Calculated properties

Compound	Symmetry	System	Theory	WF [eV]
La₆Ag₅Al(100) surface	Cmmm, orthorhombic	slab thickness = 7.9 Å	optPBE-vdW	3.3
Pt2PdB	Cmcm	(100) surface, 8.4 Å film	HSE12s	5.2
Hf₅Ru₄Zn(110) surface	P4/mmm, tetragonal	slab thickness = 9.1 Å	HSE	4.4
BaNiAuP(100) surface	P4/nmm, tetragonal	slab thickness = 7.7 Å	optB86b-vdW	3.6
TiZrTaSe6	-	Sn substituting for Ti in a sheet, 1 in 4	HSE	5.0
BaCd	Pm-3m	(110) surface, 8.8 Å film	TASK	1.7
Y₃Pd₂Al(101) surface	P4/mmm, tetragonal	slab thickness = 9.9 Å	GGA-PBEsol	3.5
Y₈Zn₂In(110) surface	C2/m, monoclinic	slab thickness = 4.8 Å	GGA-PBEsol	3.1